Computed values

Cd₄Zn₄Se₇Te (Pmm2, no. 25) / mBJ / electron effective mass 0.18 m_e
TiSe₂ (titanium(IV) selenide) (P6₃mc, no. 186), -3% (0001) biaxial strain / r2SCAN+rVV10 / DOS near EF (about ±0.2 eV) 0.284 states/eV per atom
Pb₂SnZnTe₄ (P4/mmm, no. 123) / TPSS / DOS near EF (about ±0.2 eV) 0.205 states/eV per atom
NbPt₂Ni (I4/mmm, no. 139) / GAM / elastic stiffness constant C13 162.3 GPa / elastic stiffness constant C33 325.0 GPa / elastic stiffness constant C44 152.7 GPa / Voigt-Reuss-Hill Poisson ratio ν_VRH 0.274 / speed of sound (longitudinal, polycrystalline) 4.912 km/s / transverse sound velocity vt of the polycrystalline aggregate 2.740 km/s
HfZrB (P2/m), +1.6% biaxial strain in the (001) plane / MACE-MPA-0 (machine-learned potential) / strain energy per atom 7.685 meV per atom / mean in-plane normal stress in the tension-positive convention 4.590 GPa
Zn₂OS (Pmmn, no. 59) / optB86b-vdW / calculated band gap 1.1 eV; vs observed: ZnO0.5S0.5 (alloy): band gap = 2.6 eV (film)
La₂Ga₂In₂O (I4/mmm, no. 139) / PBEsol / density 6.647 g/cm^3 / mean nearest-neighbour (NN) spacing 2.500 Å / lattice parameter along the a axis 4.662 Å / unit-cell edge length c 15.24 Å / Ga-site bond length averaged over the 2 nearest neighbours 2.331 Å
NaMnPO₅ (P-1, no. 2), [001]–[010] shear strain: +3% / r²SCAN / mean nearest-neighbour (NN) spacing 1.687 Å / minimum distance from P to its nearest neighbors 1.539 Å / longest center-to-vertex distance in the P coordination polyhedron 1.544 Å
MgLaNi₂Ga₂ (P-3m1, no. 164) / HSE06 / DOS near EF (about ±0.2 eV) 0.410 states/eV per atom
Cs₃MnO₄ (I-42m, no. 121) / r²SCAN (remark: doubtful: two programs disagree under PBEsol) / electron effective mass 2.54 m_e
TiNi₄In₃ (I4/mmm, no. 139), fixed TiRh₄In₃ cell / PBEsol / DOS near EF (about ±0.2 eV) 0.619 states/eV per atom
CaIn₂O₄ (calcium indium oxide) (I4/mmm, no. 139) / TASK / mh* (harmonic average over directions) 1.706 m_e
MgCdMn₄S₂Se₄ (P1, no. 1) / HSE06 (remark: not the ground state) / calculated band gap 1.9 eV
W2VSnS8 (Imm2), -2.25% biaxial strain in the (010) plane / r2SCAN+D3(BJ) / DOS near EF (about ±0.4 eV) 0.205 states/eV per atom / spin polarisation of the electronic states near the Fermi level 32.40 % / largest local magnetic moment (spin contribution) 1.257 μB / strain energy per atom 14.56 meV per atom / mean in-plane normal stress in the tension-positive convention -5.629 GPa
PdNi₂InSb (P3m1, no. 156), +1% (0001) biaxial strain / r²SCAN / volume 17 Å³ per atom
YSc2Si4 (Immm) / PET-OMat-S (machine-learned potential) / modulus of rigidity (Hill average) 60.55 GPa / polycrystalline Young's modulus (Hill) 150.6 GPa / Voigt-Reuss-Hill Poisson ratio ν_VRH 0.244 / speed of sound (longitudinal, polycrystalline) 6.910 km/s / transverse sound velocity vt of the polycrystalline aggregate 4.021 km/s / Debye temperature ΘD from the average sound velocity 502.7 K
RuCo3Al4 (P4/mmm) / PBEsol / DOS near EF (about ±0.2 eV) 0.393 states/eV per atom / modulus of rigidity (Hill average) 125.7 GPa / polycrystalline Young's modulus (Hill) 311.5 GPa / elastic stiffness constant C11 331.7 GPa / elastic stiffness constant C12 129.1 GPa / elastic stiffness constant C13 129.9 GPa
RuNiAl₂ (P4/mmm, no. 123) / MS0 / calculated band gap 0.0 eV
O1-NiO2 (P-3m1), started as P-3m1 / PBEsol+DMFT / maximum dynamically screened moment of a d shell in the paramagnetic state 0.033 μB / instantaneous d-shell moment (maximum over sites) 1.198 μB
Ta2Pt2S6TeSe (Cm) / PBEsol / DOS near EF (about ±0.4 eV) 0.366 states/eV per atom
Ti3S4SeTe (P3m1), at 2 GPa / r2SCAN+D3(BJ) / DOS near EF (about ±0.2 eV) 0.303 states/eV per atom
LiSr2AgP2 (Amm2) / PET-OMat-S (machine-learned potential) / volume 23 Å³ per atom
ordered Mo₀.₇₅W₀.₂₅Te₂ (Imm2, no. 44), under uniaxial strain of -1.6% in the [100] direction / r2SCAN+rVV10 (remark: doubtful) / mh* (harmonic average over directions) 0.644 m_e
3R-tantalum disulphide, +1% (0001) biaxial strain / HSE12s / calculated band gap 0.0 eV
GaAl₅As₆ (Pmm2, no. 25), at a pressure of 1 GPa / PBEsol / lattice parameter along the a axis 4.001 Å / b 12.00 Å / unit-cell edge length c 5.642 Å / density 4.008 g/cm^3 / mean nearest-neighbour (NN) spacing 2.447 Å / minimum distance from Al to its nearest neighbors 2.447 Å
Mo₂Al₃ (I4/mmm, no. 139), +2.4% (001) biaxial strain / LDA / DOS near EF (about ±0.2 eV) 0.521 states/eV per atom
NiAl₂Cu₅ (Pmmm, no. 47) / PBEsol / DOS near EF (about ±0.2 eV) 0.377 states/eV per atom
Au₃Cd₂AsO₆ (C2/m, no. 12) / r2SCAN+D3(BJ) / ΔEf -0.9 eV/atom
Mg₂CdZnO₄ (Pm, no. 6), uniaxial strain ∥ [100]: +1.6%, transverse dimensions constant / HSE06@PBE / calculated minimum direct band gap 2.912 eV
TiCo4Cu (F-43m) / revTPSS (remark: doubtful) / DOS near EF (about ±0.2 eV) 1.165 states/eV per atom / spin polarisation of the electronic states near the Fermi level -66.36 % / largest local magnetic moment (spin contribution) 1.381 μB
Y₁₂InSn₃ (P4/mmm, no. 123) / optB88-vdW / DOS near EF (about ±0.4 eV) 1.278 states/eV per atom
Ti3MoAl2 (P-3m1), -1.5% uniaxial strain along [0001] / r²SCAN / lattice parameter along the a axis 4.491 Å / unit-cell edge length c 5.429 Å / density 5.139 g/cm^3 / mean nearest-neighbour (NN) spacing 2.657 Å / minimum distance from Ti to its nearest neighbors 2.628 Å / longest center-to-vertex distance in the Ti coordination polyhedron 3.246 Å